Calculated properties

With PET-OMat-S (machine-learned potential), we obtain for hexagonal PdCu2Sn2 (#187) a compression modulus of 97 GPa.